Computed values

The (111) surface of UNi4Sn (F-43m) (ending in Sn over Ni) was studied in DFT (r2SCAN), where its work function equals 4.5 eV.